First-principles data

the gas-phase dissociative ionization e⁻ + CF3SH → CF3 + SH⁺ + 2 e⁻, parent molecule: trifluoromethanethiol; B2GP-PLYP-D3(BJ)//ωB97X-D3(BJ) (remark: not checked against measurements); thermochemical threshold energy at 0 K: 13.44 eV
InGaZnO4 with an amorphous structure, Zn atom (neighbours O at 1.91, 2.10, 2.13, 2.16 and 2.18 Å; nearest metal Ga at 2.81 Å; 2.59 Å from the defect) at interstitial H (charge 0; as H on metal; nearest metals Zn at 2.0 Å, Ga at 2.3 Å, Ga at 2.5 Å, Zn at 2.6 Å and Zn at 2.7 Å); LAK on r2SCAN geometries (remark: a learned potential made the glass; the structure isn't a minimum in HSE06; the isotropic part lacks core polarization; this form is never the stable one in HSE06); isotropic ⁶⁷Zn hyperfine coupling: -9.2 MHz; principal ⁶⁷Zn hyperfine value (smallest in size): -8.6 MHz; principal ⁶⁷Zn hyperfine value (middle in size): -9.1 MHz; principal ⁶⁷Zn hyperfine value (largest in size): -9.9 MHz
Si4O5N2 on Si(001), Si atom (bonded to 4 O at 1.62 to 1.63 Å; 1.8 Å from the defect's centre; 4.2 Å into the amorphous Si4O5N2 from the interface) at an N vacancy (charge -1; 3.0 Å into the amorphous Si4O5N2 from the interface) in a stack; PBEsol ΔSCF on HSE06 geometries (remark: atoms' shifts narrowly missed their lab check; one small model of the interface; atoms move off their sites; the frozen core made Si's shifts 12% too large in test molecules; includes this model's interface dipole); core-level Si 2p binding-energy shift (relative to the mean line inside the Si without the defect): 3.09 eV; initial-state part of the Si 2p shift (relative to the mean line inside the Si without the defect): 1.01 eV; final-state (screening) part of the Si 2p shift (relative to the mean line inside the Si without the defect): 2.08 eV
the reaction ScCp3* + H* → ScCp2* + CpH* on Al/Sc-terminated Al3Sc(111); RPBE//rev-vdW-DF2 (remark: this method puts whole depositions too far uphill); reaction energy (each species adsorbed separately): 0.59 eV
alpha-quartz SiO2 (P3221), Hf on Si's site next to interstitial H, net spin 1 μB at charge 0 and 0 μB at charge -1, in a metastable form at charge -1; HISS (remark: one charge is never the lowest (negative U); such values missed their lab check); relaxation energy (charge 0, from the geometry of charge -1): 2.06 eV; relaxation energy (charge -1, from the geometry of charge 0): 2.25 eV
P21/c HfO2 with 3.12% of the cations replaced by Ba, charge-balanced by O vacancies at 1.56% site concentration, coherent with the (111) plane of the polar phase at 0% biaxial strain, in its own most stable orientation, one SQS supercell (Hf31BaO63); DFT-r2SCAN (remark: not checked against measurements; the monoclinic phase is strongly distorted); mean static permittivity (at fixed strain): 24.6; static permittivity normal to the film (at fixed strain, with its long axis at about 55° to the film's normal, its twofold axis at about 55° to the film's normal and the normal within its acute angle): 20.3; mean optical permittivity: 4.50; lowest principal static permittivity (at fixed strain): 16.1; middle principal static permittivity (at fixed strain): 22.7; highest principal static permittivity (at fixed strain): 34.9
wurtzite AlN with 16.7% Cr on the cation sublattice, unstressed, disorder represented by a single Al40Cr8N48 quasirandom cell; r2SCAN+rVV10; density: 3.553 g/cm³
the aqueous cleavage of the Si-N bond of Si(NH2)2(OH)-N(SiH3)2 (a cluster model of silicon nitride) by water (helped by H3PO4), 3 further explicit waters, etchant at 1 mol/L, associative path; PBE0-D3(BJ)/SMD//B3LYP-D4 (remark: this method missed its lab check); Gibbs energy of the reactant complex relative to the separated reactants (25 °C): -9.0 kJ/mol; Gibbs energy of the first transition state relative to the separated reactants (Si-O forms, 25 °C): 0.6 kJ/mol; Gibbs energy of the first intermediate relative to the separated reactants (adduct, 25 °C): -32.9 kJ/mol; Gibbs energy of the second transition state relative to the separated reactants (H transfer, 25 °C): -16.9 kJ/mol; Gibbs energy of the second intermediate relative to the separated reactants (adduct, 25 °C): -56.8 kJ/mol; Gibbs energy of the third transition state relative to the separated reactants (Si-O forms, 25 °C): -35.2 kJ/mol
AlN, gold-for-aluminum substitution (Au(Al)), charge state +1, 3 unpaired electrons, free-carrier scattering neglected, defect concentration 1 × 10²⁰ cm⁻³, directionally averaged; HSE06 (partly with r2SCAN force constants) + T-matrix and Boltzmann transport (remark: the same calculation in r2SCAN missed its lab check on dopants that give free carriers; the defect's scattering is probably a little low; leaves out scattering by the defect's spin or reorientation; from a small supercell, whose images affect the defect strongly); lattice thermal conductivity at 200 K: 138 W/(m K); lattice thermal conductivity at 400 K: 95.4 W/(m K); lattice thermal conductivity at 600 K: 71.5 W/(m K)
an adatom of O on free-standing monolayer WSi2N4; DFT-HSE06 (remark: such sites, shapes and spins missed their lab check); net spin moment (charge -2): 0.0 μB; distance from the O atom to its nearest neighbour, Si (charge -2): 1.53 Å; height of the O atom above the sheet's outer atomic plane (charge -2): 2.35 Å; Bader charge of the O atom (charge -2): -1.61 e
TaC (Fm-3m), interstitial nitrogen (N(i)), energetically preferred site, N with 1 neighboring C, referenced to N2 gas; r2SCAN+rVV10 on rescaled r2SCAN geometries (remark: not checked against measurements); solution energy (without zero-point energy): 3.81 eV; solution energy (with zero-point energy from r2SCAN): 3.87 eV
free pair of neutral copper and iridium atoms, lowest-energy state found, classical scattering from the repulsive branch, as a function of c.m. collision energy; scalar-relativistic LDA (remark: not checked against measurements); momentum-transfer cross section (at 100 eV): 4.20 Å²; momentum-transfer cross section (at 300 eV): 2.77 Å²; momentum-transfer cross section (at 1000 eV): 1.61 Å²; momentum-transfer cross section (at 3000 eV): 0.913 Å²